Computed values

1. hafnium manganese antimonide (HfMnSb) (#129): r2SCAN formation energy per atom -0.20 eV atom⁻¹
2. ordered Hf0.75Ti0.25O2 (#166), at 12 GPa: r2SCAN volume 9.9 A^3/atom
3. C28H16S2 (#14), at 6 GPa: PET-OMAD-S+D3(BJ) (machine-learned potential) (remark: without LO-TO splitting) highest Γ-point phonon frequency 3201 1/cm
4. intermetallic Ni3AlZn2Ga (#12): r2SCAN unit-cell edge length a 5.649 Å, b lattice parameter 7.993 Å, c lattice constant 4.912 Å, mass per unit volume 7.363 g/cm^3, mean nearest-neighbour distance 2.447 Å, β (conventional cell) 124.9 degrees
5. TiCrAl6 (P4/mmm): RPA@PBEsol (remark: doubtful: it includes the strain energy of another functional's geometry) formation energy per atom -0.27 eV atom⁻¹
6. TaMoRu2Ni2Si6 (#8), +2% uniaxial strain along [001]: r2SCAN volume 14.9 A^3/atom
7. intermetallic BaSrIrMg (#160), +2.4% biaxial strain in the (0001) plane: PBEsol volume 36.4 A^3/atom
8. neptunium silicide (NpSi3) (#123), +1.6% biaxial strain in the (001) plane: PBEsol+D3(BJ) volume 15.2 A^3/atom
9. Mn8Zn (I4/mmm): r2SCAN (remark: doubtful) magnetic moment per atom 0.64 Bohr magnetons per atom
10. scandium nitride (Sc2N) (#186): OFR2 (remark: doubtful: it includes the strain energy of another functional's geometry) formation energy per atom -1.42 eV atom⁻¹
11. intermetallic PtCoCu2Al6 (#156): r2SCAN unit-cell edge length a 4.121 Å, c lattice constant 9.944 Å, mass per unit volume 6.165 g/cm^3, mean nearest-neighbour distance 2.428 Å
12. iron gallium germanide (Fe6GaGe) (#187): N12 volume 11.5 A^3/atom
13. ordered Ti4Si0.5Ge0.5C2S (#44), at 8 GPa: r2SCAN average DOS within approximately ±0.4 eV of the Fermi level 0.338 states/eV per atom
14. TiMo2S2Se4 (P3m1): rMS-RPBEl (remark: doubtful: it includes the strain energy of another functional's geometry) formation energy per atom -0.75 eV atom⁻¹
15. cadmium iron mercury telluride (Cd2FeHgTe4) (#25), +1.5% uniaxial strain along [010]: PBEsol+DMFT calculated band gap 0.00 eV
16. ordered Hf0.5Ti0.5Zr2Ga2 (#83): r2SCAN+SOC magnetic moment per atom 0.36 Bohr magnetons per atom